DFT results

Crystal	Case	Theory	Remark	Result
amorphous HfO2 surface with an OH density of 6.7 nm⁻²	PH3 adsorbed, simulation cell cross-section 1.19 nm²	transition-state theory on rev-vdW-DF2//r²SCAN+rVV10	not checked against measurements; one patch of a glass that a learned potential made	Arrhenius activation energy of molecular desorption (250 °C) 0.38 eV; log10 of the rate constant of molecular desorption in s⁻¹ (150 °C) 10.3; log10 of the rate constant of molecular desorption in s⁻¹ (250 °C) 11.2; log10 of the rate constant of molecular desorption in s⁻¹ (350 °C) 11.8; log10 of the rate constant of molecular desorption in s⁻¹ (450 °C) 12.2
clean Cu(111) surface	HfCl4 adsorbed on a full inhibitor layer of methanesulfonic acid (bound by MeSO3H → CH3SO3* + ½ H2; 5.4 per nm²), less one molecule per cell,, simulation cell cross-section 1.48 nm²	transition-state theory on optB88-vdW//r²SCAN+rVV10	not checked against measurements; the inhibitors move aside, over an unknown barrier; the reference layer relaxed to a lower form; with estimated vibrations	Arrhenius activation energy of molecular desorption (250 °C) 2.06 eV; log10 of the rate constant of molecular desorption in s⁻¹ (150 °C) -7.7; log10 of the rate constant of molecular desorption in s⁻¹ (250 °C) -3.0; log10 of the rate constant of molecular desorption in s⁻¹ (350 °C) 0.1